Calculated properties

crystal & symmetry & system & method & remark & result \\
\hline
SrRh2As2 & P2_1/c, monoclinic & - & GGA-PBEsol & - & density of states within about 0.4 eV of the Fermi energy 0.433 states/eV per atom \\
BaPd2InGe & P4/nmm & (100) surface, 4.5 Å film & HSEsol & doubtful: it includes the strain energy of another functional's geometry & E_surf 0.8 J/m² \\